Simulation summary

The (100) surface of CrAsS4 (C2/m) (ending in 2 S over CrAs, from the bulk band edges) was studied in r2SCAN+rVV10, where its VBM depth below vacuum equals 6.30 eV.

Within r2SCAN, the monoclinic Na2RuO3(111) surface (C2/c, monoclinic) (outermost layer O, subsurface O and Na3Ru, from the bulk band edges) is found to have a VBM depth below vacuum of 3.57 eV.

the orthorhombic CsP7(110) surface (Pbcm, orthorhombic) (outermost layer 2 Cs, subsurface P, from the bulk band edges) was studied in HSE06, where its VBM depth below vacuum equals 3.58 eV.

Within r2SCAN, the monoclinic Ca2Sn3O8(110) surface (C2/m, monoclinic) (outermost layer O, subsurface O and Ca, from the bulk band edges) is found to have a VBM depth below vacuum of 6.89 eV.

the monoclinic Sr3WO6(10-1) surface (P21/c, monoclinic) (outermost layer O, subsurface O, O and Sr, from the bulk band edges) was studied in HSE06, where its VBM depth below vacuum equals 6.68 eV.

the orthorhombic Cs2WS4(100) surface (Pnma, orthorhombic) (outermost layer CsS, subsurface CsS2, from the bulk band edges) was studied in HSE06, where its VBM depth below vacuum equals 5.66 eV.

Within r2SCAN, the tetragonal Sr3AlO4F(101) surface (I4/mcm, tetragonal) (outermost layer half a layer of O2F, subsurface Sr, O, SrAl, O, Sr, O2F and Sr, from the bulk band edges) is found to have a VBM depth below vacuum of 5.27 eV.

the cubic ScF3(110) surface (Pm-3m, cubic) (outermost layer half a layer of F, subsurface ScF, from the bulk band edges) was studied in HSE06, where its VBM depth below vacuum equals 13.05 eV.

the monoclinic Sr2Ca3Sb4(010) surface (P21/c, monoclinic) (outermost layer Sr, subsurface Ca, from the bulk band edges) was studied in r2SCAN+rVV10, where its VBM depth below vacuum equals 2.83 eV.

the orthorhombic K2Na(CO3)(HCO3)·2H2O(011) surface (Pnma, orthorhombic) (outermost layer OH, subsurface H, from the bulk band edges) was studied in r2SCAN+rVV10, where its VBM depth below vacuum equals 5.03 eV.

The (100) surface of pseudocubic Si3P4 (P-43m) (ending in half a plane of Si over 2 P, from the bulk band edges) was studied in r2SCAN, where its VBM depth below vacuum equals 5.31 eV.

Within r2SCAN+U, the double perovskite Ba2MnWO6(100) surface (outermost layer MnWO4, subsurface O, from the bulk band edges) is found to have a VBM depth below vacuum of 5.57 eV.